Simulation summary

Formula	Space group	System	measured	Theory	Result
Ba3Fe2O6	I4/mmm	-	-	DFT-LDA	calculated density 6.396 g cm⁻³; average nearest-neighbour interatomic distance 2.149 angstrom; a-axis length 3.886 angstrom; c 21.30 angstrom; average first-shell bond length around the Ba site 2.744 angstrom
CaSnH4	P-6m2	-	-	DFT-LDA	calculated density 4.431 g cm⁻³; average nearest-neighbour interatomic distance 2.269 angstrom; a-axis length 3.777 angstrom; c 4.940 angstrom; mean distance between the tin site and the 3 closest atoms 2.180 angstrom
TaVS8	P422	-	-	DFT (PBE)	calculated density 4.444 g cm⁻³; average nearest-neighbour interatomic distance 2.258 angstrom; a-axis length 5.471 angstrom; c 6.096 angstrom; mean distance between the vanadium site and the 8 closest atoms 2.489 angstrom
β-cristobalite silicon dioxide	Fd-3m	+3.6% [001] uniaxial strain	unstrained SiO2 (β-cristobalite, Fd-3m): density 2.2 g/cm³	r2SCAN meta-GGA	calculated density 1.955 g cm⁻³; average nearest-neighbour interatomic distance 1.607 angstrom; shortest Si nearest-neighbour distance 1.607 angstrom; maximum first-shell Si–neighbour separation r_max 1.607 angstrom; average Poisson strain -1.449 %
orthorhombic copper dialuminide	Cmcm	-	CuAl2 (θ, I4/mcm): density 4.27 g/cm³	DFT (PBEsol)	calculated density 4.554 g cm⁻³; average nearest-neighbour interatomic distance 2.671 angstrom; a-axis length 3.778 angstrom; cell parameter along the b axis 11.67 angstrom; c 3.889 angstrom; mean distance between the copper site and the 12 closest atoms 2.718 angstrom
hexagonal ordered AlIn₀.₅Ga₀.₅O₃	P-6m2	-	-	DFT (PBE)	calculated density 4.962 g cm⁻³; average nearest-neighbour interatomic distance 1.992 angstrom; a-axis length 3.276 angstrom; c 12.04 angstrom; mean distance between the aluminum site and the 6 closest atoms 2.087 angstrom
rhombohedral NbTlCs₄Br₁₂	R-3m	-	-	DFT (PBE)	calculated density 4.052 g cm⁻³; average nearest-neighbour interatomic distance 2.898 angstrom; a-axis length 8.026 angstrom; c 39.40 angstrom; mean distance between the thallium site and the 6 closest atoms 2.810 angstrom
rhombohedral BiPbAu₂Ca₄	R-3m	-	-	DFT (PBE)	calculated density 7.334 g cm⁻³; average nearest-neighbour interatomic distance 3.182 angstrom; a-axis length 5.332 angstrom; c 26.78 angstrom; mean distance between the gold site and the 14 closest atoms 3.520 angstrom
rhombohedral ordered NaCl₀.₅Br₀.₅	R-3m	-	-	DFT-LDA	calculated density 3.006 g cm⁻³; average nearest-neighbour interatomic distance 2.789 angstrom; a-axis length 3.979 angstrom; c 19.50 angstrom; mean distance between the sodium site and the 6 closest atoms 2.815 angstrom
rhombohedral MoZrN₂	R-3m	-	-	DFT (PBEsol)	calculated density 8.318 g cm⁻³; average nearest-neighbour interatomic distance 2.200 angstrom; a-axis length 3.161 angstrom; c 14.90 angstrom; mean distance between the molybdenum site and the 6 closest atoms 2.194 angstrom
monoclinic HfGe₂SiO₈	C2/m	-	-	r2SCAN meta-GGA	calculated density 6.888 g cm⁻³; average nearest-neighbour interatomic distance 1.844 angstrom; a-axis length 8.778 angstrom; cell parameter along the b axis 5.896 angstrom; c 4.472 angstrom; conventional unit-cell parameter β 91.65 degrees
monoclinic ordered SnS₀.₂₅Se₁.₇₅	Pm	-	-	PBE+D3(BJ)	calculated density 5.540 g cm⁻³; average nearest-neighbour interatomic distance 2.583 angstrom; a-axis length 6.734 angstrom; cell parameter along the b axis 4.214 angstrom; c 11.19 angstrom; conventional unit-cell parameter β 90.39 degrees